DFT results

| compound | system | method | remark | ε_11^S (static, ⊥ c) | clamped static relative permittivity along the c axis |
|---|---|---|---|---|---|
| (Zn, Hf)-codoped w-GaN with Zn on 16.7% and Hf on 16.7% of cation sites | (0001) film at -2% biaxial strain, one quasi-random Ga32Zn8Hf8N48 cell | LDA | not checked against measurements | 10.71 | 12.48 |
| wurtzite AlN with 8.33% Y on the cation sublattice | (0001) film at +2% biaxial strain, one quasi-random Al44Y4N48 cell | LDA | not checked against measurements | 9.12 | 11.32 |
| (Mg, Mo)-codoped w-GaN with Mg on 6.25% and Mo on 2.08% of cation sites | stress-free, one quasi-random Ga44Mg3MoN48 cell | r2SCAN+rVV10 | not checked against measurements | 10.13 | 11.51 |
| wurtzite AlN:Zn (18.8% of cation sites) with compensating N vacancies (6.25% of N sites) | stress-free, one quasi-random Al39Zn9N45 cell | r2SCAN | - | 7.96 | 9.71 |
| (Li, P)-codoped w-AlN with Li on 8.33% and P on 8.33% of cation sites | stress-free, one quasi-random Al40Li4P4N48 cell | PBEsol | - | 9.36 | 12.02 |
| (Zn, Si)-codoped w-AlN with Zn on 8.33% and Si on 8.33% of cation sites | (0001) film at +2% biaxial strain, one quasi-random Al40Zn4Si4N48 cell | r2SCAN | not checked against measurements | 8.60 | 9.96 |
| wurtzite Al0.67Sc0.33N with 16.7% Y on the cation sublattice | (0001) film at +2% biaxial strain, one quasi-random Al24Sc16Y8N48 cell | LDA | not checked against measurements | 11.47 | 21.84 |
| (Mg, Si)-codoped w-AlN with Mg on 16.7% and Si on 16.7% of cation sites | (0001) film at +1% biaxial strain, one quasi-random Al32Mg8Si8N48 cell | r2SCAN+rVV10 | not checked against measurements | 8.29 | 9.55 |
| wurtzite Al0.83Sc0.17N with compensating vacancies on 2.08% of the cation sites and compensating vacancies on 2.08% of the N sites | stress-free, one quasi-random Al39Sc8N47 cell | HSE06 | - | 8.68 | 11.26 |
| wurtzite GaN with 2.08% B on the cation sublattice | stress-free, one quasi-random Ga47BN48 cell | r2SCAN+rVV10 | not checked against measurements | 9.62 | 10.59 |
| wurtzite ZnO with 4.17% Cd on the cation sublattice | stress-free, one quasi-random Zn46Cd2O48 cell | r2SCAN+rVV10 | not checked against measurements | 8.88 | 9.69 |
| wurtzite AlN with 4.17% La on the cation sublattice | stress-free, one quasi-random Al46La2N48 cell | r2SCAN+rVV10 | - | 8.63 | 10.32 |
| wurtzite AlN with O on 6.25% of the anion sites and compensating vacancies on 2.08% of the cation sites | (0001) film at -3% biaxial strain, Al47N45O3 cell | r2SCAN+rVV10 | not checked against measurements | 7.19 | 8.61 |
| wurtzite AlN with 8.33% Yb on the cation sublattice | stress-free, one quasi-random Al44Yb4N48 cell | r2SCAN | - | 8.25 | 10.03 |
| wurtzite GaN with 4.17% B on the cation sublattice | (0001) film at +3% biaxial strain, one quasi-random Ga46B2N48 cell | PBEsol | not checked against measurements | 11.40 | 11.65 |
| wurtzite AlN with 16.7% Y on the cation sublattice | stress-free, one quasi-random Al40Y8N48 cell | r2SCAN | - | 9.17 | 11.40 |
| wurtzite Al0.75Sc0.25N doped with O (6.25% of anion sites), charge-compensated by cation vacancies (2.08% of cation sites) | (0001) film at +3% biaxial strain, one quasi-random Al35Sc12N45O3 cell | LDA | not checked against measurements | 9.67 | 14.18 |
| (Mg, Ti)-codoped w-GaN with Mg on 16.7% and Ti on 16.7% of cation sites | (0001) film at 0% biaxial strain, one quasi-random Ga32Mg8Ti8N48 cell | r2SCAN+rVV10 | not checked against measurements | 10.77 | 12.48 |
| wurtzite Al0.67Sc0.33N with Lu on 4.17% of the cation sites | stress-free, one quasi-random Al30Sc16Lu2N48 cell | PBEsol | - | 10.17 | 14.49 |
| wurtzite ZnO with 58.3% Mg on the cation sublattice | stress-free, one quasi-random Mg28Zn20O48 cell | PBEsol | not checked against measurements | 6.98 | 8.17 |
| wurtzite Al0.75Sc0.25N with 8.33% Y on the cation sublattice | (0001) film at +1% biaxial strain, one quasi-random Al32Sc12Y4N48 cell | LDA | not checked against measurements | 10.20 | 14.85 |
| Mg,O-codoped wurtzite AlN with 4.17% of the cation sites occupied by Mg and 4.17% of the anion sites by O | stress-free, one quasi-random Al46Mg2N46O2 cell | PBEsol | - | 8.21 | 9.87 |
| wurtzite GaN with 8.33% Gd on the cation sublattice | stress-free, one quasi-random Ga44Gd4N48 cell | r2SCAN | not checked against measurements | 10.29 | 11.71 |
| (Zn, Hf)-codoped w-AlN with Zn on 12.5% and Hf on 12.5% of cation sites | stress-free, one quasi-random Al36Zn6Hf6N48 cell | r2SCAN | - | 9.06 | 13.07 |